{"compound": "GdAl23Si6O48", "space_group": "#6", "method": "DFT-r2SCAN", "remark": "the magnetic order is undecided", "magnetic moment per atom [μB/atom]": 0.09}
{"compound": "Rb2SnBr4", "space_group": "#65", "method": "r²SCAN+rVV10", "modulus of rigidity [GPa]": 6, "Young's modulus E [GPa]": 15}
{"compound": "Si2BP", "space_group": "#122", "system": "(001) face", "method": "DFT-r2SCAN", "E_surf [J/m2]": 1.74}
{"compound": "BiScO3", "space_group": "#62", "method": "DFT-r2SCAN", "modulus of rigidity [GPa]": 48, "Young's modulus E [GPa]": 122}
{"compound": "pyrochlore Tl2Mn2O7", "method": "DFT-r2SCAN", "calculated density [g/cm^3]": 8.63, "energy above the convex hull of competing phases [meV per atom]": -21, "atomization energy per atom [eV/atom]": 4.25}
{"compound": "KNbTe2", "space_group": "P31m", "method": "DFT-HSE06", "calculated bandgap [eV]": 1.04}
{"compound": "Li2TbYTe4", "space_group": "#10", "method": "DD-r²SCANH", "remark": "4f levels left out", "calculated bandgap [eV]": 1.29}
{"compound": "Ba3Ir2O9", "space_group": "#166", "method": "DFT-HSE06", "calculated smallest valence-to-conduction band separation at the same k-point [eV]": 1.97}